{"formula": "TaFePt2(100) slab", "sg": "I4/mmm, No. 139", "case": "film 3.8 angstroms in thickness", "xc": "v2-sregTM", "density of states within about 0.2 eV of the Fermi level [states/eV per atom]": 0.922, "largest spin moment on one atom [μB]": 2.657}
{"formula": "Fe5CoNi4", "case": "(110) thin film, approximately 8 Å in thickness, {310}-oriented in the parent tetragonal frame, platinum in place of the outermost iron", "xc": "PBEsol", "density of states within about 0.2 eV of the Fermi level [states/eV per atom]": 0.939, "spin polarisation near the Fermi level [%]": -56.72, "largest spin moment on one atom [μB]": 2.892}